Simulation summary

V12AlGe3 (Pmmm) by DFT-PBE → lattice constant a 4.770 Å, lattice constant b 4.786 Å, lattice constant c 9.539 Å
TiPtSi2 (Pmmm), -1.2% uniaxial strain along [010] by DFT-PBEsol → lattice constant a 3.494 Å, lattice constant b 3.798 Å, lattice constant c 4.202 Å, density 8.906 g/cm³, mean distance to the nearest neighbour 2.580 Å, shortest distance from Si to its first shell of neighbours 2.580 Å
PtNiGeSi (Pmn2_1) by DFT (LDA) → lattice constant a 3.477 Å, lattice constant b 5.484 Å, lattice constant c 5.813 Å, density 10.62 g/cm³, mean distance to the nearest neighbour 2.383 Å, shortest distance from Si to its first shell of neighbours 2.354 Å
NbSn3S8, 2D sheet by DFT-PBE → lattice constant a 7.381 Å, mean distance to the nearest neighbour 2.540 Å, height between the outermost atoms 2.972 Å, shortest distance from Nb to its first shell of neighbours 2.499 Å, longest distance from Nb to its first shell of neighbours 2.499 Å